DFT results

| crystal | space group | case | theory | remark | result | measured |
|---|---|---|---|---|---|---|
| Cr-Au compound CrAu₅ | P2/m, monoclinic | - | PBEsol | not the ground state; doubtful: it relaxed to a cell whose proportions differ from the given one's by over 8% | density of states within about 0.2 eV of the Fermi level 0.428 states/eV per atom; spin polarisation near the Fermi level 7.57 %; shear modulus (Hill average) 30.48 GPa; Young's modulus (Hill average) 86.07 GPa; largest spin moment on one atom 3.699 μB; Poisson's ratio (Hill average) 0.412 | - |
| Ti-Rh-Al compound TiRh₂Al₃ | P4/mmm, tetragonal | (001) in-plane biaxial strain of +1.5%, no out-of-plane cell relaxation | HSE06 | without LO-TO splitting | highest zone-center phonon 393 cm⁻¹ | - |
| Ge₂BiGaTe₅ | Cm, monoclinic | - | r2SCAN0 | - | volume 31.7 Å³ per atom | - |
| chalcopyrite ZnGeAs₂ | - | at 2 gigapascals | HSE06 | - | calculated band gap 1.16 eV | ZnGeAs2 (I-42d) at ambient pressure: band gap = 1.16 eV (thermal gap, extrapolated to 0 K, conductivity) |
| Nb-Co-Ir compound Nb₁₀CoIr | C2/m, monoclinic | - | MACE-MPA-0 (machine-learned potential) | - | bulk modulus 212 GPa | - |
| Ga₂InY₃La₃Ge₃ | C2, monoclinic | - | HSEsol+SOC | - | density of states within about 0.4 eV of the Fermi level 0.563 states/eV per atom; energy of mixing from LaYGaGe and LaYInGe in the Amm2 structure 5.258 meV/atom | - |
| BaSb2Al2O7 | R32 | +2.4% uniaxial strain along [11-20], other dimensions held | PBEsol | - | energy relative to the unstrained cell 3.469 meV/atom; uniaxial stress, positive in tension 2.710 GPa | - |
| tantalum titanium silicide (TaTiSi₂) | Pmn2₁, orthorhombic | using the ZrTiSi₂ cell parameters | r²SCAN | - | density of states within about 0.2 eV of the Fermi level 0.535 states/eV per atom | - |
| BaHfP2 | R-3m | - | OFR2 | - | density of states within about 0.2 eV of the Fermi level 0.159 states/eV per atom; mean Fermi velocity 5.148 10⁵ m/s | - |
| Cu-Al compound Cu₃Al₅ | P2/m, monoclinic | - | HSE06 | - | formation energy -0.10 eV per atom | - |
| LaKGe₂O₆ | Imm2, orthorhombic | - | WC | - | calculated smallest direct gap 0.590 eV | - |
| yttrium silver selenide (YAgSe₂) | P4̄2₁m, tetragonal | - | r²SCAN | - | calculated band gap 1.36 eV | - |